Simulation summary

According to B2GP-PLYP-D3(BJ)//ωB97X-D3(BJ), the gas-phase dissociative electron attachment e⁻ + In(CH2SiMe3)Cl2 → In(CH2SiMe3)Cl⁻ + Cl (remark: not checked against measurements) has a thermodynamic threshold energy at 0 K of 1.59 eV.